DFT results

| compound | symmetry | case | theory | band gap calculated using PBE0 with 17% Hartree–Fock exchange [eV] |
|---|---|---|---|---|
| rhombohedral AlNaS₂ | R3̄m | share: 17 | PBE0 with 17% exact exchange | 3.72 |